First-principles data

CaPd5Sb2 in Immm by DFT (r2SCAN) => ε2^inter(3 eV) 8.0, ε2^inter(5 eV) 5.2
Ca2NiPt4Sn3 in P-4m2 by DFT (r2SCAN) => calculated energy gap including spin-orbit interaction 0.00 eV
Zn5GaAl6 in P2/m by DFT (r2SCAN) => bulk resistivity times mean free path along the axis where the product is largest 7.19 ×10⁻¹⁶ Ω m²
gamma-iron oxyhydroxide in Cmc21 by r2SCAN+U+rVV10 => magnetic moment per atom 0.00 μB/atom